| compound | method | r(As-C), leaving ligand, reactant geometry [Å] | total Mayer-Wiberg bond order to the leaving ligand | relaxed force constant of the bond that breaks [N/m] | Bader fragment charge of the leaving ligand before dissociation [e] | ΔE_elec for dissociation into unrelaxed fragments [kJ mol⁻¹] |
|---|---|---|---|---|---|---|
| gas-phase reaction AsH2(iPr) → AsH2 + iPr | PBE0-D3(BJ) | 1.986 | 0.96 | 221 | -0.22 | 283 |